Simulation summary

Q: What does detailed balance with unit sticking on optB88-vdW//rev-vdW-DF2 give for MoCl3 on the (111) surface of molybdenum (remark: the same calculation in rev-vdW-DF2 missed its lab check on binding energies; some starts fell apart, so it may be short-lived)?
A: The log10 of the desorption rate constant in s⁻¹ (200 °C) is -56.0, the log10 of the desorption rate constant in s⁻¹ (300 °C) is -43.1 and the log10 of the desorption rate constant in s⁻¹ (400 °C) is -34.1.